Computed values

[MACE-MPA-0 (machine-learned potential)] monoclinic Mg2Pd2Ga3(001) in No. 12, film 18.6 angstroms in thickness: E_surf = 1.0 J m-2